| Formula | Symmetry | System | Method | Remark | Result | expt. |
|---|---|---|---|---|---|---|
| MoPtS3Te | P3m1 | - | rVV10 | - | C44 12.45 GPa; isotropic Poisson ratio (VRH) 0.270 | - |
| Au2Cu2SnBi | I4mm | - | MACE-MPA-0 (machine-learned potential) | - | formation enthalpy -0.04 eV/atom | - |
| Hf2TiC3 | I4/mmm | on the lattice of Hf2ZrC3 | HSE | - | DOS within ~0.2 eV of EF 0.093 states/eV per atom | - |
| Sr3Al2As3P | C2 | +2.4% [100] uniaxial strain, lateral dimensions fixed | HSE | without LO-TO splitting | highest optical phonon frequency at Γ 389 1/cm | - |
| Na2MnSnSTe3 | Cm | - | optB88-vdW | - | net magnetization 0.52 μB per atom | - |
| InTaO4 | Cmmm | - | HSE | - | calculated lowest direct bandgap 4.144 eV | - |
| Sr2SCl2 | P-3m1 | - | HSE06+D3(BJ) | - | V/N 27.5 A^3/atom | - |
| ordered In0.2Ga0.8Sb | I-4m2 | - | GGA-PBEsol | - | lowest optical phonon frequency at Γ (imaginary shown as negative) 36.27 1/cm; average κL at 300 K 12.30 W/(m·K); κL perpendicular to c at 300 K 14.17 W/(m·K); average κL at 300 K (isotopically pure) 12.46 W/(m·K) | In0.2Ga0.8Sb (alloy, F-43m): thermal conductivity 0.068 W/(cm K) (polycrystal, 300 K) |
| La2TiTe | R-3m | - | PBEsol+SOC | not the ground state | calculated band gap 0.00 eV | - |
| Ga2AlPAs2 | Cm | - | r²SCAN | - | harmonic average of the effective mass of holes over crystal directions 0.209 m_e; Hill shear modulus 49.51 GPa; Young's modulus E in the Hill approximation 122.8 GPa; isotropic Poisson ratio (VRH) 0.240; HV (empirical estimate) 7.475 GPa | - |
| ordered Ba0.5Sr0.5SeO3 | R-3 | +1.5% uniaxial strain parallel to [1-100] | GGA-PBEsol | without LO-TO splitting | highest optical phonon frequency at Γ 766 1/cm | - |
| ScPd2Cu | I4/mmm | - | GGA-PBEsol | - | compression modulus 154 GPa | - |
| Ru2IrNi2Al5 | P4mm | +3% uniaxial strain along [100] | GGA-PBEsol | - | DOS within ~0.2 eV of EF 0.432 states/eV per atom; E_strain 7.049 meV/atom; uniaxial tensile stress (negative in compression) 5.928 GPa | - |
| PdSn4 | Ccce | - | r2SCAN+D3(BJ)+SOC | - | calculated band gap 0.00 eV | - |
| tilasite (CaMgAsO4F) | - | - | HSE | - | calculated band gap 6.32 eV | - |
| Cs2AgAuTe2 | P-6m2 | +0.5% uniaxial strain parallel to [0001] | r²SCAN | - | cell parameter a 4.794 Å; lattice constant c 11.30 Å; crystal density 6.097 g/cm3; ⟨dNN⟩ 3.163 Å; minimum first-shell distance around Te 2.768 Å; longest Te–X distance (X = first-shell neighbor) 2.768 Å | - |
| chalcopyrite ZnGeAs2 | - | -3% uniaxial strain parallel to [100] | LDA | - | lowest optical phonon frequency at Γ (imaginary shown as negative) 65.68 1/cm | - |
| ordered NaIn0.5Ga0.5Se2 | I-4 | - | r²SCAN | - | V/N 28.4 A^3/atom | - |
| LaRuCoAs2 | I-4m2 | - | r²SCAN | - | ρph(300 K) in the ab plane 47.95 μΩ-cm; phonon-limited resistivity along the c axis at 300 K 28.34 μΩ-cm; λep 0.428; mean free path le of conduction electrons at 300 K 5.063 nm | - |
| ordered Cs0.8K0.2F | I4 | - | GGA-PBEsol | - | C33 41.41 GPa; C44 8.46 GPa; isotropic Poisson ratio (VRH) 0.303; longitudinal wave speed cL in a polycrystal 2.988 km s⁻¹; transverse sound velocity vt of the polycrystalline aggregate 1.589 km s⁻¹; θD from elastic constants 181.0 K | - |
| W2NbMo5 | C2/m | - | MACE-MPA-0 (machine-learned potential) | - | compression modulus 312 GPa | - |
| CdScInO4 | Imma | - | GGA-PBEsol | - | average high-frequency dielectric constant 4.717; mean long-wavelength refractive index 2.172 | - |
| Mg3HfZr2N6 | C2/m | - | GGA-PBEsol | - | compression modulus 189 GPa | - |
| YFe2SiP | I4mm | - | SevenNet-l3i5 (machine-learned potential) | - | Hill shear modulus 73.07 GPa; Young's modulus E in the Hill approximation 187.5 GPa; C11 253.7 GPa; C12 99.87 GPa; C13 97.94 GPa; C33 206.1 GPa | - |
| α-MgCl2 | - | strained +5.4% in shear between [1-100] and [11-20] | HSE06+D3 | - | calculated lowest direct bandgap 6.996 eV; E_strain 5.550 meV/atom; shear stress τ 1.438 GPa | unstrained MgCl2 (R-3m): band gap 9.2 eV |
| ordered AgIn0.5Ga0.5O2 | P-6m2 | - | r²SCAN | without LO-TO splitting | highest optical phonon frequency at Γ 670 1/cm | - |
| YCd2SbO6 | R3 | - | r²SCAN | - | static dielectric constant κ 15.3 | - |
| stannite Cu2HgGeTe4 | - | in the Cu2HgSnTe4 lattice | PET-OMAD-S (machine-learned potential) | - | lowest optical phonon frequency at Γ (imaginary shown as negative) 36.64 1/cm | - |
| Au3SF2 | Immm | - | r2SCAN+D3(BJ) | - | V/N 16.6 A^3/atom | - |
| RbF2 | I4/mmm | - | MS-PBEl | - | V/N 21.5 A^3/atom | - |
| Zn2AsN3 | Cmc21 | - | PET-OMAD-S (machine-learned potential) | - | lowest optical phonon frequency at Γ (imaginary shown as negative) 110.2 1/cm | - |
| SrPd2In | P63/mmc | +1% [11-20] uniaxial strain, lateral dimensions fixed | GGA-PBEsol | - | calculated band gap 0.00 eV | - |